{"compound": "CoThY₂", "space_group": "No. 62", "method": "DFT-r2SCAN", "atomic volume [Å³ per atom]": 26.8}
{"compound": "YSiO", "space_group": "P4/nmm", "method": "DFT-r2SCAN", "density [g/cm³]": 4.11, "decomposition energy ΔEd (compound minus competing phases) [meV atom⁻¹]": 153, "energy of cohesion [eV/atom]": 6.09, "total DOS at the Fermi energy [per eV per atom]": 0.19}
{"compound": "NaVO2F2", "space_group": "P21", "system": "(001) surface", "method": "r2SCAN+rVV10", "specific surface energy [J m-2]": 0.37}
{"compound": "SrBi2Te4", "space_group": "R-3m", "method": "DFT-r2SCAN", "density [g/cm³]": 6.52, "decomposition energy ΔEd (compound minus competing phases) [meV atom⁻¹]": 38, "energy of cohesion [eV/atom]": 2.94}
{"compound": "ordered Hf₀.₅Ti₀.₅O₂(102)", "space_group": "No. 18", "method": "r2SCAN+rVV10", "specific surface energy [J m-2]": 1.44}
{"compound": "La3Pd4P4", "space_group": "Immm", "system": "(103) surface", "method": "DFT-r2SCAN", "work function [eV]": 2.81}
{"compound": "Ni₃TlO₆", "space_group": "No. 12", "method": "DFT-r2SCAN", "heat of formation [eV/atom]": -0.96}
{"compound": "FeAg₁₈N₆Se₅O₁₈", "space_group": "No. 143", "method": "DFT-r2SCAN", "remark": "the magnetic order is undecided", "max. atomic moment [μB]": 1.40, "magnetisation μ0M [T]": 0.03, "E(lowest non-FM order) − E(FM) [meV per magnetic atom]": 0.0}
{"compound": "Mg2Hg3S5", "space_group": "I-4m2", "method": "r2SCAN+rVV10", "atomic volume [Å³ per atom]": 24.2}
{"compound": "Hg₄AuI₂", "space_group": "No. 139", "system": "neutral I vacancy, I-rich", "method": "r2SCAN+rVV10", "ΔEf [eV]": 1.52}
{"compound": "InRhMg₃", "space_group": "No. 63", "method": "DFT-r2SCAN", "bulk modulus B [GPa]": 70}
{"compound": "In₈WP₇F₄₈", "space_group": "No. 2", "method": "DFT-r2SCAN", "remark": "the magnetic order is undecided", "net spin moment [μ_B/atom]": 0.02}